ωB97M(2) with measured sublimation enthalpies and rev-vdW-DF2's formation energy of the solid gives the reaction Ti(CH3CH(CH3)O)4(g) + 3 Al(C2H5)3(g) → Al3Ti(s) + 4 CH3C(CH3)O(g) + 9 C2H4(g) + 13/2 H2(g) (remark: the same calculation in ωB97M-V missed its lab check) a ΔH_r at 298 K of 12.38 eV. transition-state theory on rev-vdW-DF2//r2SCAN+rVV10 predicts that the reaction HfCp(NMe2)3 → C11H22HfN3* + H* (by C-H scission; HfCp(NMe2)3 = (cyclopentadienyl)tris(dimethylamido)hafnium) at a full inhibitor layer of 1-hexyne (bound by BuCCH → C6H9* + ½ H2; 6.3 per nm²), less one molecule per cell, on clean ruthenium (0001) surface (1.57 nm² slab cell, gas phase at 10 Pa) (remark: not checked against measurements; from a constrained structure, not a true saddle; the final products' energy is unknown; with estimated vibrations) has a log10(r_net / s⁻¹) per site at 150 °C, competing reactions neglected of -64.4, a log10(r_net / s⁻¹) per site at 250 °C, competing reactions neglected of -53.5 and a log10(r_net / s⁻¹) per site at 350 °C, competing reactions neglected of -46.0. RPBE gives the C_i defect in Ni in Fm-3m (ferromagnetic, lowest-energy site, C coordinated by 6 Ni, referenced to CH4 with H2 released) (remark: this method missed its lab check on heats of solution) a solution energy without ZPE correction of 2.07 eV and a dissolution energy including zero-point vibrational energy of 1.54 eV. CCSD(T)//ωB97X-D3(BJ) predicts that the dissociation of HfHF3 into HfF3 and H in the gas phase (remark: not checked against measurements) has a bond dissociation energy at 0 K of 3.40 eV. HSE06 (relaxed in HSE06) gives a single H2O inserted into amorphous In-Ga-Zn oxide (5:1:3 cation ratio) as an intact molecule or an OH pair (mean over sites next to voids) (remark: a learned potential made the glass; not checked against measurements, and a related check on crystals missed) an energy change on splitting the molecule into two hydroxyl groups of -0.88 eV. LAK + Boltzmann transport with a constant relaxation time predicts that MgAlSi in Pnma (r²SCAN meta-GGA geometry, axes labelled c, a, b from longest to shortest) (remark: the same calculation in r2SCAN missed its lab check on Hall coefficients for a constant mean free path; a component's sign depends on the scattering that is assumed; so anisotropic that a polycrystal's value can lie far from the mean) has an ordinary R_H (B ∥ a, B → 0, 295 K) of 0.093 ×10⁻¹⁰ m³/C, an ordinary low-field Hall coefficient R_H for B ∥ b at 295 K (negative for electrons) of 0.412 ×10⁻¹⁰ m³/C, a R_H (ordinary, B → 0, B ∥ c, T = 295 K, negative if electron-like) of 0.457 ×10⁻¹⁰ m³/C and an ordinary Hall effect (OHE) coefficient averaged over orientations at 295 K (weak field, negative for electrons) of 0.321 ×10⁻¹⁰ m³/C. rev-vdW-DF2 on r2SCAN+rVV10 geometries predicts that one Ne atom in HfO2 in the amorphous state (passing through a ring of 4 Hf and 4 O at one periodic cell's bottleneck, centred 1.37 Å from the nearest atom of the undisturbed structure, closest contact 2.12 Å between Ne of the gas and O of the glass) (remark: not checked against measurements; a learned potential made the glass; bonds of the glass change) has a percolation barrier for permeation through the glass, measured from the free gas of 3.95 eV and an E_a for diffusion (highest transition state on the easiest route through the glass vs. the most stable site) of 3.06 eV. B2GP-PLYP-D3(BJ)//ωB97X-D3(BJ) predicts that the gas-phase dissociative electron attachment e⁻ + Nb(OEt)5 → Nb(OEt)4 + OEt⁻ (remark: not checked against measurements) has a thermodynamic threshold (T = 0 K) of 2.44 eV. LAK on r2SCAN geometries gives an O atom (bonded to 3 In; 2.54 Å from the defect) at an O vacancy holding one H (charge -1; as H on metal; the missing O was bonded to 2 In and 2 Ga; nearest metals Ga at 1.8 Å, Ga at 2.2 Å, In at 2.3 Å, In at 2.3 Å and Ga at 3.4 Å) in amorphous In-Ga-Zn oxide (In:Ga:Zn = 4:1:1) (remark: such values missed their lab check; a learned potential made the glass; the structure isn't a minimum in HSE06; it may ionize in a larger cell; metals trap two of the electrons, and in HSE06 such forms are almost never as stable as charge +1) a ¹⁷O QCC (C_Q) of 4.41 MHz. ωB97M-V/SMD//B3LYP-D4 gives the aqueous cleavage of the Si-N bond of Si(NHSiH3)2(OH)-NHSiH3 (a cluster model of silicon nitride) by NH2OH (by its O) (1 M etchant, 3 more waters treated explicitly, associative channel) (remark: this method missed its lab check) a ΔG(separated reactants → Si-N cleavage TS3) at 25 °C of 37.4 kJ/mol and a Gibbs free energy of the product complex relative to the separated reactants at 25 °C of 1.6 kJ/mol. LDA predicts that vacancy-compensated Gd-doped Pca2₁ Hf0.5Zr0.5O2, Gd on 6.25% of cation sites and vacancies on 1.56% of O sites ((001) growth plane, +3% biaxial strain, disorder represented by a single quasi-random Hf15Zr15Gd2O63 supercell) (remark: not checked against measurements; 4f levels left out) has a calculated bandgap energy (counting any defect levels) of 3.3 eV. r2SCAN predicts that the B_i defect in 4H-SiC (4H polytype, charge +2, C3v symmetry, atom: the defect's B, with 3 C and 3 Si as neighbours) has an ω_E (stiffest axis, all other atoms clamped) of 665 cm^-1, an Einstein wavenumber along the intermediate principal axis (all other atoms fixed) of 661 cm^-1 and a single-atom vibrational frequency in the softest direction with all other atoms frozen of 421 cm^-1. HSE06 (partly with r2SCAN force constants) + T-matrix and Boltzmann transport gives the Ta_In defect in bixbyite In2O3 in Ia-3 (indium site of C2 point symmetry, charge q = +2, scattering from mobile carriers omitted, [defect] = 1 × 10²⁶ m⁻³, temperature 300 K, relaxation-time approx.) (remark: the same calculation in r2SCAN missed its lab check on dopants that give free carriers; the defect's scattering is probably a little low) a ν at 50% cumulative κ_L of 1.4 THz and a Λ_ph at 50% cumulative κ_ph of 120 nm. transition-state theory on rev-vdW-DF2//r2SCAN+rVV10 gives the reaction O-H* + Ru(dmpd)2 → O-Ru(dmpd)* + Hdmpd (Ru(dmpd)2 = bis(2,4-dimethylpentadienyl)ruthenium) at a full inhibitor layer of acetic acid (bound by AcOH + OH* → C2H3O2* + H2O; 3.4 per nm²) on OH-terminated amorphous SiO2 (4.1 OH nm⁻²) (1.45 nm² slab cell, gas phase at 10 Pa) (remark: not checked against measurements; from a constrained structure, not a true saddle; one patch of a glass that a learned potential made; the slab has a lower form; with estimated vibrations) an Arrhenius activation energy at 250 °C, relative to the adsorbed state of 1.52 eV, a log10[k(250 °C)/s⁻¹] for the adsorbed precursor state reacting of -1.2, a log10 of the backward rate constant (s⁻¹) at 250 °C of 10.5 and a base-10 logarithm of the reactive sticking coefficient, 250 °C of -14.7. rev-vdW-DF2 gives the IrF2 adsorbate on the Al/Ir-terminated IrAl(110) facet (remark: this method missed its lab check) an E_f [reference phases: Ir(s), HF(g), H2(g)] of 0.72 eV. r2SCAN predicts that an O atom (bonded to 1 In and 2 Ga; 2.78 Å from the defect) at an O vacancy holding one H (charge +1; as H on metal; the missing O was bonded to 1 Ga and 3 Zn; nearest metals Ga at 1.7 Å, Zn at 2.0 Å, Zn at 2.3 Å, Zn at 2.6 Å and Ga at 3.8 Å) in low-density a-InGaZnO4 (ρ = 4.75 g/cm³) (remark: such values missed their lab check; a learned potential made the glass) has a ¹⁷O QCC (C_Q) of 4.28 MHz and an asymmetry η_Q of the quadrupole coupling tensor of 0.05.